First-principles data

compound, system, method, remark, result
a-InGaZnO4 with interstitial O, "site where it relaxes to a peroxide ion in the 0 charge state, with one O coordinated to Ga at 1.95 and 2.16 Å and the other to Zn at 1.99 Å and Ga at 2.03 Å", DD-PBE0, "a learned potential made the glass; not checked against measurements, and a related check on crystals missed; a single hole may be bound too weakly; one site in one model; includes a lasting rearrangement of the glass", (-2/-1) double acceptor level below the conduction band 1.85 eV; (-2/-1) double acceptor level above the valence band 1.75 eV
"F-doped amorphous In-Zn-O (one F_O, In:Zn = 5:1)", "O site originally coordinated by three In atoms at 2.04, 2.06 and 2.08 Å", DD-PBE0, "a learned potential made the glass; not checked against measurements; one site in one model; one of its charges may have a lower form; the ion has left its site, so it's more like an interstitial near a neutral vacancy; it settled at another place or with other bonds", (-1/+1) transition level below the conduction band -0.69 eV